α-cristobalite SiO2(101) with 4.9 single silanols per nm², etch step (*CH2)Si(CH3)3 + H2O(g) → *CH3 + Si(CH3)3(OH)(g) (H2O breaking the last Si-C back bond), 1.63 nm² cell / HSE06-D3(BJ)//r2SCAN+rVV10 with a ωB97M-V cluster correction (remark: r2SCAN+rVV10 missed its lab check on barriers) / activation barrier (from the adsorbed state): 2.22 eV / transition-state energy (relative to the separated reactants): 1.60 eV / reverse barrier (from the adsorbed products): 2.96 eV